Simulation summary

* gaseous WCl5(CO): PBE0-D3(BJ) shortest W-Cl distance (centre to ligand) 2.258 Å, longest W-Cl distance (centre to ligand) 2.314 Å, W-C distance (centre to ligand) 2.174 Å, intrinsic atomic orbital charge on the central W 1.20 e, Bader charge on the central W 2.37 e